Compound & Theory & Remark & Areal binding energy [meV/Å^2] & van der Waals gap [angstrom] & Interlayer dipole step [eV] \\
\hline
BiClTe on phosphorene & r²SCAN+rVV10 & - & 15.13 & 3.544 & -0.072 \\
WTe₂/HfSe₂ vdW heterojunction & r²SCAN+rVV10 & unreliable, as it has next to no gap & 15.78 & 3.655 & -0.147 \\
PtSeS/WSeS vdW heterojunction & r²SCAN+rVV10 & - & 16.15 & 3.337 & 0.069 \\
HfNI on phosphorene & r²SCAN+rVV10 & - & 17.04 & 3.644 & -0.126 \\
Mo₀.₅W₀.₅S₂/WSi₂N₄ vdW heterojunction & r²SCAN+rVV10 & - & 20.44 & 3.324 & 0.128 \\
PbI2 on MoSe2 & r²SCAN+rVV10 & - & 11.78 & 3.664 & -0.064 \\
GaS/GeSe vdW heterojunction & r²SCAN+rVV10 & - & 15.79 & 3.449 & -0.063 \\
Mo₀.₂₅W₀.₇₅S₂/PtS₂ vdW heterojunction & r²SCAN+rVV10 & - & 16.09 & 3.393 & -0.019 \\